Computed values

Calculations on TiMn₂Se₄(010) (space group Cm) (film 3.5 angstroms in thickness) with PBEsol yield a specific surface energy of 0.39 J/m^2.